First-principles data

SrIn4 in I4/mmm, no. 139, crystal structure from r2SCAN; HSE06 + Boltzmann transport with a constant mean free path (remark: the same calculation in r2SCAN missed its lab check; so anisotropic that a polycrystal's value can lie far from the mean); weak-field ordinary Hall coefficient at 295 K with the magnetic field along the a axis: 4.38 ×10⁻¹⁰ m³/C; 295 K low-field ordinary Hall coefficient (B along c, electrons negative, holes positive): 13.0 ×10⁻¹⁰ m³/C; direction-averaged ordinary low-field Hall coefficient R_H at 295 K (negative for electrons): 7.25 ×10⁻¹⁰ m³/C
β-Si3N4(0001) with 6.0 NH2 and 6.0 NH per nm², band of the Si-N stretch of NH2 bonded to Si (mixed with the motion of the slab's own bonds; 2 modes per cell) at the reacting site before the step N-H* + Hf(MeCp)2Me(OMe) → N-Hf(MeCp)2(OMe)* + CH4, 1.5 nm² cell; rev-vdW-DF2; mean internuclear distance r of the bonds taking part in the stretch: 1.741 Å